DFT results

Q: What does anisotropic Eliashberg theory in PBEsol give for LiSc2Ir (Fm-3m)?
A: The Tc (aniso. Eliashberg) is 0.0 K.

Q: What does anisotropic Eliashberg theory in PBEsol give for BaIn (Cmcm)?
A: The Tc (aniso. Eliashberg) is 0.0 K.

Task: estimate the anisotropic Eliashberg theory in PBEsol result for TiNb3 (Cmcm).
Answer: Tc (aniso. Eliashberg) 14.6 K
Experimentally, Ti0.25Nb0.75 (alloy, Im-3m) has a superconducting temperature of 9.93 K (nominal composition, magnetic).

Q: What does anisotropic Eliashberg theory in PBEsol give for SrPt2B2C (I4/mmm)?
A: The Tc (aniso. Eliashberg) is 0.0 K.

Q: What does anisotropic Eliashberg theory in PBEsol give for SrYIr4 (F-43m)?
A: The Tc (aniso. Eliashberg) is 11.7 K.

Task: estimate the anisotropic Eliashberg theory in PBEsol result for PtAg (P-6m2).
Answer: Tc (aniso. Eliashberg) 0.0 K

Task: estimate the anisotropic Eliashberg theory in PBEsol result for La4Th (R-3m).
Answer: Tc (aniso. Eliashberg) 11.1 K

Q: What does anisotropic Eliashberg theory in PBEsol give for Li4Pb7 (Immm)?
A: The Tc (aniso. Eliashberg) is 1.9 K.

Q: What does anisotropic Eliashberg theory in PBEsol give for BaAu (Pm-3m)?
A: The Tc (aniso. Eliashberg) is 0.6 K.

Task: estimate the anisotropic Eliashberg theory in PBEsol result for Ni3InSnS2 (R-3m).
Answer: Tc (aniso. Eliashberg) 0.0 K

Q: What does anisotropic Eliashberg theory in PBEsol give for MgPd3H (Pm-3m)?
A: The Tc (aniso. Eliashberg) is 5.7 K.

Q: What does anisotropic Eliashberg theory in PBEsol give for NaCl-type ScO?
A: The Tc (aniso. Eliashberg) is 18.3 K.